Calculated properties

| Crystal | Symmetry | System | Functional | Remark | Result |
|---|---|---|---|---|---|
| beta-Si3N4 | P63/m | C on Si's site next to interstitial H, net spin 0 μB at charge -1 and 1 μB at charge -2 | DD-r²SCAN | it has rearranged away from the named sites; one charge is never the lowest (negative U); one vibration describes it poorly; the carrier changes its orbital on the way; from an extrapolated curve; such barriers missed their lab check, and real ones can be far lower | classical capture barrier from the configuration-coordinate curves (electron capture at charge -1) 0.19 eV; Marcus capture barrier (electron capture at charge -1) 0.04 eV; Marcus capture barrier (hole capture at charge -2) 0.89 eV |
| formation of [SrF(H2O)7]⁺ from [Sr(H2O)9]²⁺ and F⁻ in aqueous solution with release of 2 H2O | - | - | ωB97M-V/SMD//B3LYP-D4 with no outer waters | this method missed its lab check; the method's mean absolute error on like measurements is 8.1 log units | log10 of the binding constant at 25 °C 10.8; standard Gibbs energy of reaction at 25 °C -61.6 kJ/mol |
| clean Ru(0001) | - | reaction Ta(NMe2)5 → Ta(NMe2)4* + NMe2* (dissociative adsorption), 1.01 nm² surface cell | r²SCAN+rVV10 | crowded by its periodic images | Ta-N distance at the transition state (a bond that the reaction breaks) 2.73 Å; lower bound on the transition state's imaginary frequency 262 cm-1 |
| one oxygen atom introduced into the amorphous WN structure | - | before zero-point correction, for one supercell, atom in its lowest-energy position 2.08 Å, 2.10 Å, 2.12 Å and 2.18 Å from four nearby W atoms | RPBE on rescaled r²SCAN geometries | not checked against measurements; a learned potential made the glass | solution energy at the most stable site (per atom, from triplet O2 gas) -2.19 eV |
| solid Zn(ptac)2(CH4O)2 (CH4O has SMILES CO) | - | P-1 molecular crystal with 1 formula unit in the primitive unit cell | rev-vdW-DF2 | - | mean Zn-O bond length 2.100 Å; shortest intermolecular O-H contact 1.80 Å; shortest intermolecular C-H contact 2.75 Å; shortest intermolecular O-O contact 2.79 Å; shortest intermolecular Zn-O contact 4.09 Å |
| CHCHNH adsorbed on Ni/Si-terminated NiSi(010) (axes b < a < c) | - | - | rev-vdW-DF2 | - | net Bader charge on the adsorbate -1.31 e; work function change on adsorption (one adsorbate per 1.16 nm²) -0.65 eV; highest harmonic wavenumber of the adsorbate 3438 cm-1 |
| gas-phase dissociative ionization e⁻ + SiH2(OiPr) → SiH(OiPr)⁺ + H + 2 e⁻ | - | - | r²SCAN-D4//ωB97X-D3(BJ) | not checked against measurements | thermochemical threshold energy at 0 K 10.45 eV |
| wz-GaN with a cation-site B concentration of 4.17% | - | film orientation (0001), 0% biaxial strain, single quasi-random Ga46B2N48 supercell, mono-domain | LDA | not checked against measurements | elastic constant C11 376 GPa; elastic constant C12 140 GPa; elastic constant C13 102 GPa; elastic constant C33 420 GPa; elastic constant C44 100 GPa |
| gas-phase dissociation ScCl3(OMe2) → ScCl2(OMe2) + Cl | - | - | r²SCAN-D4//ωB97X-D3(BJ) | not checked against measurements | bond dissociation energy at 0 K 5.29 eV |
| F_O in amorphous In-Ga oxide (In:Ga = 1:5) | - | for EF at the conduction band minimum and ½F2 and ½O2 reservoirs, at the oxygen site formerly bound to gallium at 1.87 and 1.89 Å and indium at 2.13 Å | HSE06 (relaxed in HSE06) | a learned potential made the glass; not checked against measurements; one site in one model | formation energy (charge +1) -0.22 eV; formation energy (charge -1) 0.66 eV |
| tungsten carbide (WC) | P-6m2, no. 187 | vacancy-mediated migration of silver, replacing carbon, with a carbon-site vacancy as its partner | r²SCAN | not checked against measurements; the host rearranges differently round the pair and the lone vacancy | solute-vacancy binding energy (positive if they attract) 0.72 eV |
| missing oxygen atom near the interface of o-Hf0.5Zr0.5O2(100) on a-Al2O3 | - | 0.0 Å into the amorphous Al2O3 from interface 1, total charge 0, reaction: among the atoms of the O vacancy + H2, a step that breaks Al-H and Al-H and forms Zr-H and Hf-H | HISS | one path at one site in one model; a more direct path may be much lower; a higher saddle may be missing; more than one step, with one saddle converged; not checked against measurements | forward barrier 1.13 eV |
| the gas-phase dissociative ionization e⁻ + RhOF → RhO⁺ + F + 2 e⁻ | - | - | B2GP-PLYP-D3(BJ)//ωB97X-D3(BJ) | not checked against measurements | thermochemical threshold energy at 0 K 12.66 eV |
| O-vacancy defect near the interface of an amorphous HfO2 film on amorphous InGa3Zn2O8 | - | layer: amorphous InGa3Zn2O8, distance from interface 1: 2.5 Å, bonded atoms: 2 Ga + 1 In | HISS | one site in one model; shallow levels aren't counted; includes a wider rearrangement of the stack; a lower structure may be missing | stable charge with the Fermi level at the VBM of amorphous InGa3Zn2O8 2 e; stable charge with the Fermi level at the CBM of amorphous InGa3Zn2O8 0.00 e |
| amorphous HfO2 with 6.7 OH per nm² | - | reaction O-H* + HfCl4 → O-HfCl3* + HCl at a full inhibitor layer of 3-hexyne (bound by hexyne + H* → C6H11*; 2.5 per nm²), less one molecule per cell,, 1.19 nm² cell | HSE06-D3(BJ)//r²SCAN+rVV10 | not checked against measurements; one patch of a glass that a learned potential made | transition-state energy (relative to the separated reactants) -1.51 eV; activation barrier (from the adsorbed state) 0.48 eV; shift of the transition-state energy by the inhibitor (inhibited less uninhibited surface, each at its best site) 0.25 eV; reaction energy (from the separated reactants to the adsorbed products) -2.07 eV; reaction energy (from the separated reactants to the separated products) -1.51 eV |
| reaction cyclo[CH(SiCl)CHCHCHCH]* → cyclo[CH(Si)CHCHCHCH]* + Cl* on Si-terminated C49-TiSi2(021) (axes a < c < b) | - | - | r²SCAN+rVV10//rev-vdW-DF2 | not checked against measurements | reaction energy (each species adsorbed separately) -0.24 eV |
| Ti + Sn system (two neutral atoms in free space) | - | lowest-energy state found, ratio of the interatomic potential to the unscreened nuclear repulsion | scalar-relativistic r²SCAN | not checked against measurements; r2SCAN's free Ti atom has a configuration that isn't the lowest in CCSD(T) | screening function (1 Å apart) 0.0100; screening function (1.1 Å apart) 0.00744; screening function (1.2 Å apart) 0.00542; screening function (1.3 Å apart) 0.00391; screening function (1.4 Å apart) 0.00278; screening function (1.5 Å apart) 0.00194 |
| gaseous Fe(CO)3(NMe3)⁺ | - | quartet, cation of: tricarbonyl(trimethylamine)iron | r²SCAN-D4//ωB97X-D3(BJ) | a ground state's spin is unsure | electronic energy of the doublet relative to the quartet -0.15 eV |
| ZrSi2 | Cmcm | (021) surface, outer planes as cut: Zr/Si/Si/Si at depths of 0.0/0.7/1.0/2.0 Å, axes: 3.7 × 14.8 × 3.7 Å | optB88-vdW//rev-vdW-DF2 | not checked against measurements | surface energy 2.27 J/m² |
| gas-phase protolysis Rh(cod)Cp + HCOOH → Rh(HCOO)(cod) + CpH | - | cod: 1,5-cyclooctadiene | ωB97X-D3(BJ) | - | activation entropy at 298 K and 1 bar (from separated reactants, singlet path) -177.2 J/(mol K); zero-point contribution to the activation enthalpy (from separated reactants, singlet path) -10.4 kJ/mol |
| C6H6 on Mo(110) | - | - | r²SCAN+rVV10//rev-vdW-DF2 | the same calculation in rev-vdW-DF2 missed its lab check on binding energies | harmonic free energy of adsorption at 10 Pa (200 °C) -1.62 eV; harmonic free energy of adsorption at 10 Pa (300 °C) -1.37 eV; harmonic free energy of adsorption at 10 Pa (400 °C) -1.12 eV |
| ZrO2 | P42/nmc | tetragonal structure, in tension along [001], other stresses relaxed | r²SCAN | - | transverse strain (perpendicular to the load and to [100], at 1% tensile strain) -0.1 %; transverse strain (perpendicular to the load and to [100], at 2.5% tensile strain) -0.2 % |
| low-density amorphous structure of InGaZnO4 at 4.75 grams per cubic centimetre | - | Ga atom (bonded to 4 O at 1.81 to 1.97 Å), quenched structure 7, no defects | r²SCAN with semicore states | such values missed their lab check; a learned potential made the glass | quadrupole coupling C_Q of ⁷¹Ga 52.7 MHz |
| surface-hydroxylated bixbyite-structured Y2O3(111) bearing 3.1 bridge-bonded OH per nm² | - | C atom (in C3H9Si; bonded to 3 H and Si; one of 3 alike) of the adsorbed product of the step O-H* + SiMe3(NMe2) → O-SiMe3* + HNMe2, coverage = 0.52/nm2 | PBEsol ΔSCF on r²SCAN+rVV10 geometries | its lab check passed, but had no case like this; the product may have lower forms | core-level C 1s binding energy (from the vacuum level of the adsorbate-free surface, calibrated to one measured line) 288.81 eV |